Calculated properties

compound & symmetry & method & result \\
\hline
Na$_2$AuH$_5$ & I4mm & PBEsol & calculated minimum direct band gap 1.840 eV \\
Mn$_2$CoAl$_3$ & P4/mmm & MACE-MPA-0 (machine-learned potential) & lowest optical phonon frequency at Γ (imaginary shown as negative) 136.2 cm⁻¹ \\
Mg$_2$ZnS$_3$ & P$\bar{3}$m1 & PBEsol & cell volume per atom 17 A^3/atom \\
RbLiPtF$_6$ & P312 & PBEsol & elastic stiffness coefficient c$_{33}$ 42.95 GPa; elastic stiffness coefficient c$_{44}$ 13.28 GPa; Poisson's ratio (Voigt–Reuss–Hill average) 0.311; longitudinal wave velocity of the polycrystalline aggregate 3.046 km/s; shear sound speed (polycrystalline) 1.596 km/s; Debye temperature Θ$_D$ from the average sound velocity 208.5 K \\